ωB97X-D3(BJ) predicts that gaseous MoCl5(SMe)⁻ (doublet, anion of: pentachloro(methanethiolato)molybdenum) has a Mo partial atomic charge (Hirshfeld) of 0.57 e, a least positive Hirshfeld partial charge among the chlorine atoms of -0.34 e, a most positive Cl net atomic charge by Hirshfeld partitioning of -0.27 e, a Hirshfeld charge on the methanethiolato ligand of -0.14 e, a Hirshfeld spin density on Mo of 0.93 and a lowest Hirshfeld atomic spin density among the Cl atoms of 0.02. ωB97X-D3(BJ) gives gaseous Mo(CO)5(PF3)⁻ (doublet, anion of: pentacarbonyl(trifluorophosphine)molybdenum) a Mo partial atomic charge (Hirshfeld) of 0.13 e, a lowest Hirshfeld charge on any carbonyl ligand of -0.21 e, a maximum Hirshfeld ligand charge q_max(CO) of -0.17 e, a Hirshfeld charge on the PF3 ligand of -0.24 e, a Hirshfeld spin density on Mo of 0.15 and a minimum Hirshfeld spin population on a single CO ligand of 0.00. ωB97X-D3(BJ) predicts that gaseous MoO2Cl(NEtMe)⁺ (doublet, cation of: chloro(ethylmethylamido)dioxomolybdenum) (remark: the ion is at best metastable) has a Mo partial atomic charge (Hirshfeld) of 0.98 e, a least positive Hirshfeld partial charge among the oxygen atoms of -0.25 e, a most positive O net atomic charge by Hirshfeld partitioning of -0.24 e, a Cl partial atomic charge (Hirshfeld) of -0.07 e, a Hirshfeld partial charge on the ethylmethylamino group of 0.57 e and a Hirshfeld spin density on Mo of -0.01. ωB97X-D3(BJ) gives gaseous MoCl4(NH2) (name: amidotetrachloromolybdenum) a Mo partial atomic charge (Hirshfeld) of 0.70 e, a least positive Hirshfeld partial charge among the chlorine atoms of -0.21 e, a most positive Cl net atomic charge by Hirshfeld partitioning of -0.14 e, a net charge on the amido ligand from Hirshfeld population analysis of 0.00 e, a Hirshfeld spin density on Mo of 0.80 and a lowest Hirshfeld atomic spin density among the Cl atoms of 0.01. ωB97X-D3(BJ) predicts that gaseous MoMeCl4⁺ (triplet, rearranged, cation of: tetrachloro(methyl)molybdenum) has a Mo partial atomic charge (Hirshfeld) of 0.69 e, a least positive Hirshfeld partial charge among the chlorine atoms of -0.04 e, a most positive Cl net atomic charge by Hirshfeld partitioning of 0.17 e, a Hirshfeld spin density on Mo of 1.54, a lowest Hirshfeld atomic spin density among the Cl atoms of 0.06 and a max. Hirshfeld spin on any one Cl atom of 0.14. ωB97X-D3(BJ) gives gaseous Mo(CO)3(CNMe) (name: tricarbonyl(methyl isocyanide)molybdenum) a Mo partial atomic charge (Hirshfeld) of 0.35 e, a lowest Hirshfeld charge on any carbonyl ligand of -0.18 e, a maximum Hirshfeld ligand charge q_max(CO) of -0.13 e and a Hirshfeld charge on the methyl isocyanide ligand of 0.14 e. ωB97X-D3(BJ) predicts that gaseous MoClBr4⁺ (singlet, cation of: tetrabromochloromolybdenum) (remark: a ground state's spin is unsure) has a Mo partial atomic charge (Hirshfeld) of 0.66 e, a Cl partial atomic charge (Hirshfeld) of -0.01 e, a least positive Hirshfeld partial charge among the bromine atoms of 0.06 e and a most positive Br net atomic charge by Hirshfeld partitioning of 0.17 e. ωB97X-D3(BJ) gives gaseous Mo(CO)6⁺ (doublet, cation of: hexacarbonylmolybdenum) a Mo partial atomic charge (Hirshfeld) of 0.32 e, a net charge on each carbonyl ligand from Hirshfeld population analysis of 0.11 e, a Hirshfeld spin density on Mo of 0.69 and a Hirshfeld spin population on each CO ligand of 0.05. ωB97X-D3(BJ) gives gaseous Mo(iPr)Cl5⁺ (doublet, rearranged, cation of: pentachloro(isopropyl)molybdenum) a Mo partial atomic charge (Hirshfeld) of 0.69 e, a least positive Hirshfeld partial charge among the chlorine atoms of -0.02 e, a most positive Cl net atomic charge by Hirshfeld partitioning of 0.06 e, a Hirshfeld spin density on Mo of 0.77, a lowest Hirshfeld atomic spin density among the Cl atoms of 0.01 and a max. Hirshfeld spin on any one Cl atom of 0.09. ωB97X-D3(BJ) gives gaseous MoCl3(NEtMe)⁺ (doublet, cation of: trichloro(ethylmethylamido)molybdenum) a Mo partial atomic charge (Hirshfeld) of 0.76 e, a least positive Hirshfeld partial charge among the chlorine atoms of -0.05 e, a most positive Cl net atomic charge by Hirshfeld partitioning of -0.01 e, a Hirshfeld partial charge on the ethylmethylamino group of 0.35 e, a Hirshfeld spin density on Mo of 0.83 and a lowest Hirshfeld atomic spin density among the Cl atoms of 0.06. ωB97X-D3(BJ) predicts that gaseous MoCl2(PMe3)⁺ (quartet, cation of: dichloro(trimethylphosphine)molybdenum) has a Mo partial atomic charge (Hirshfeld) of 0.65 e, a Hirshfeld atomic charge of each Cl of -0.12 e, a Hirshfeld charge on the trimethylphosphine ligand of 0.59 e, a Hirshfeld spin density on Mo of 2.61, a Hirshfeld spin population on each Cl atom of 0.15 and a Hirshfeld ρ_spin(PMe3) of 0.10. ωB97X-D3(BJ) predicts that gaseous MoCp2Me2⁻ (doublet, anion of: bis(cyclopentadienyl)dimethylmolybdenum) has a Mo partial atomic charge (Hirshfeld) of 0.48 e, a least positive Hirshfeld charge on one cyclopentadienyl ligand of -0.48 e, a most positive Hirshfeld charge on one cyclopentadienyl ligand of -0.36 e, a Hirshfeld fragment charge per coordinated methyl group of -0.32 e, a Hirshfeld spin density on Mo of 0.69 and a lowest Hirshfeld spin population on one cyclopentadienyl ligand of 0.06.